orthorhombic Al6Sr2O11 in Pnnm, orthorhombic; DFT (r2SCAN); elastic tensor component C44: 49.5 GPa; elastic tensor component C55: 80.8 GPa; elastic tensor component C66: 72.7 GPa
monoclinic Pt2CaSb2 in P21/m, monoclinic; DFT (r2SCAN); elastic tensor component C44: 22.8 GPa; elastic tensor component C55: 15.2 GPa; elastic tensor component C66: 17.9 GPa; elastic tensor component C15: 14.0 GPa; elastic tensor component C25: 1.6 GPa; elastic tensor component C35: -0.4 GPa
hexagonal In3Ag2PtLa3 in P-62m, hexagonal; DFT (r2SCAN); elastic tensor component C11: 100 GPa; elastic tensor component C12: 47.0 GPa; elastic tensor component C13: 59.1 GPa; elastic tensor component C33: 98.0 GPa; elastic tensor component C44: 35.5 GPa
Ir2AuIn4 in R-3m; DFT (r2SCAN); elastic tensor component C11: 115 GPa; elastic tensor component C12: 79.1 GPa; elastic tensor component C13: 91.2 GPa; elastic tensor component C33: 184 GPa; elastic tensor component C44: 24.8 GPa; elastic tensor component C14: -2.3 GPa
Ba2SrIn2Sb4 in C2/m; r²SCAN+rVV10; elastic tensor component C11: 55.6 GPa; elastic tensor component C12: 22.7 GPa; elastic tensor component C13: 15.2 GPa; elastic tensor component C22: 59.9 GPa; elastic tensor component C23: 34.4 GPa; elastic tensor component C33: 54.4 GPa
monoclinic Ag5OF5 in C2/m, monoclinic; DFT (r2SCAN); elastic tensor component C46: -0.2 GPa
trigonal ordered Sc4.5Al1.5N in P-3m1, trigonal; DFT (r2SCAN); elastic tensor component C11: 186 GPa; elastic tensor component C12: 50.8 GPa; elastic tensor component C13: 42.3 GPa; elastic tensor component C33: 194 GPa; elastic tensor component C44: 50.4 GPa; elastic tensor component C14: -13.7 GPa
Sr6MgPd in Amm2; DFT (r2SCAN); elastic tensor component C44: 1.8 GPa; elastic tensor component C55: 5.1 GPa; elastic tensor component C66: 11.2 GPa
cubic CoMnCrSi in F-43m, cubic; DFT (r2SCAN); elastic tensor component C11: 252 GPa; elastic tensor component C12: 121 GPa; elastic tensor component C44: 144 GPa
Sr2AgAu in Pmc21; DFT (r2SCAN); elastic tensor component C44: 16.6 GPa; elastic tensor component C55: 21.9 GPa; elastic tensor component C66: 22.7 GPa
monoclinic Bi2AgSr2 in C2/m, monoclinic; r²SCAN+rVV10; elastic tensor component C46: -1.0 GPa
hexagonal Dy3WO9B in P63, hexagonal; DFT (r2SCAN); elastic tensor component C11: 231 GPa; elastic tensor component C12: 89.7 GPa; elastic tensor component C13: 86.6 GPa; elastic tensor component C33: 254 GPa; elastic tensor component C44: 60.3 GPa
orthorhombic AlAu3Ag2 in Cmmm, orthorhombic; DFT (r2SCAN); elastic tensor component C11: 166 GPa; elastic tensor component C12: 85.8 GPa; elastic tensor component C13: 124 GPa; elastic tensor component C22: 158 GPa; elastic tensor component C23: 123 GPa; elastic tensor component C33: 138 GPa
cubic AlRuMnTa in F-43m, cubic; DFT (r2SCAN); elastic tensor component C11: 346 GPa; elastic tensor component C12: 151 GPa; elastic tensor component C44: 129 GPa
monoclinic AlScCaSiO6 in C2, monoclinic; DFT (r2SCAN); elastic tensor component C11: 203 GPa; elastic tensor component C12: 87.1 GPa; elastic tensor component C13: 68.0 GPa; elastic tensor component C22: 187 GPa; elastic tensor component C23: 68.1 GPa; elastic tensor component C33: 276 GPa
orthorhombic RhAg3F8 in C222, orthorhombic; DFT (r2SCAN); elastic tensor component C11: 29.7 GPa; elastic tensor component C12: 20.7 GPa; elastic tensor component C13: 25.2 GPa; elastic tensor component C22: 45.1 GPa; elastic tensor component C23: 27.9 GPa; elastic tensor component C33: 99.8 GPa
cubic Ag2Pd6B in Fm-3m, cubic; DFT (r2SCAN); elastic tensor component C11: 197 GPa; elastic tensor component C12: 137 GPa; elastic tensor component C44: 52.9 GPa
monoclinic Ga2Ni4La2Sr in C2/m, monoclinic; DFT (r2SCAN); elastic tensor component C11: 102 GPa; elastic tensor component C12: 54.5 GPa; elastic tensor component C13: 55.6 GPa; elastic tensor component C22: 137 GPa; elastic tensor component C23: 63.6 GPa; elastic tensor component C33: 120 GPa
C14H20N2O10 in P-1; r²SCAN+rVV10; elastic tensor component C11: 26.7 GPa; elastic tensor component C12: 11.8 GPa; elastic tensor component C13: 11.6 GPa; elastic tensor component C22: 45.0 GPa; elastic tensor component C23: 8.0 GPa; elastic tensor component C33: 24.1 GPa
monoclinic Zn2P2S6 in C2/m, monoclinic; r²SCAN+rVV10; elastic tensor component C11: 128 GPa; elastic tensor component C12: 40.8 GPa; elastic tensor component C13: 7.1 GPa; elastic tensor component C22: 129 GPa; elastic tensor component C23: 5.8 GPa; elastic tensor component C33: 36.1 GPa
Zr2RuRh in P4/mmm; DFT (r2SCAN); elastic tensor component C11: 255 GPa; elastic tensor component C12: 142 GPa; elastic tensor component C13: 144 GPa; elastic tensor component C33: 269 GPa; elastic tensor component C44: 55.0 GPa; elastic tensor component C66: 27.1 GPa
monoclinic MoVGa2O6 in C2/c, monoclinic; r²SCAN+U; elastic tensor component C11: 248 GPa; elastic tensor component C12: 187 GPa; elastic tensor component C13: 98.2 GPa; elastic tensor component C22: 263 GPa; elastic tensor component C23: 89.0 GPa; elastic tensor component C33: 178 GPa
LaYIr2P2O2 in P4mm; DFT (r2SCAN); elastic tensor component C11: 269 GPa; elastic tensor component C12: 116 GPa; elastic tensor component C13: 74.3 GPa; elastic tensor component C33: 149 GPa; elastic tensor component C44: 37.0 GPa; elastic tensor component C66: 117 GPa
orthorhombic MoMg2CaN4 in Pmn21, orthorhombic; DFT (r2SCAN); elastic tensor component C11: 197 GPa; elastic tensor component C12: 115 GPa; elastic tensor component C13: 95.3 GPa; elastic tensor component C22: 160 GPa; elastic tensor component C23: 72.4 GPa; elastic tensor component C33: 143 GPa
triclinic Na2KP3O9 in P-1, triclinic; DFT (r2SCAN); elastic tensor component C11: 67.0 GPa; elastic tensor component C12: 28.7 GPa; elastic tensor component C13: 15.7 GPa; elastic tensor component C22: 46.4 GPa; elastic tensor component C23: 17.1 GPa; elastic tensor component C33: 73.6 GPa
monoclinic CoMgSr3O6 in C2/c, monoclinic; r²SCAN+U; elastic tensor component C46: -9.3 GPa
Ge7Si25 in P1; DFT (r2SCAN); elastic tensor component C24: 0.0 GPa; elastic tensor component C25: 0.0 GPa; elastic tensor component C26: -0.1 GPa; elastic tensor component C34: 0.0 GPa; elastic tensor component C35: 0.0 GPa; elastic tensor component C36: 13.3 GPa
trigonal Sn2MnI6 in P-31m, trigonal; r²SCAN+U+rVV10; elastic tensor component C11: 35.4 GPa; elastic tensor component C12: 12.1 GPa; elastic tensor component C13: 8.2 GPa; elastic tensor component C33: 20.3 GPa; elastic tensor component C44: 5.4 GPa; elastic tensor component C15: 2.8 GPa
monoclinic PtYF7 in P21/c, monoclinic; DFT (r2SCAN); elastic tensor component C44: 53.7 GPa; elastic tensor component C55: 49.6 GPa; elastic tensor component C66: 39.0 GPa; elastic tensor component C15: 22.9 GPa; elastic tensor component C25: -18.0 GPa; elastic tensor component C35: -1.6 GPa
NaAg3S2 in Fd-3m; DFT (r2SCAN); elastic tensor component C11: 49.9 GPa; elastic tensor component C12: 27.2 GPa; elastic tensor component C44: 13.2 GPa
monoclinic C14H12O2Se in C2/c, monoclinic; r²SCAN+rVV10; elastic tensor component C46: -1.9 GPa
tetragonal SnZrSb in P4/nmm, tetragonal; DFT (r2SCAN); elastic tensor component C11: 166 GPa; elastic tensor component C12: 71.4 GPa; elastic tensor component C13: 46.4 GPa; elastic tensor component C33: 181 GPa; elastic tensor component C44: 43.6 GPa; elastic tensor component C66: 96.4 GPa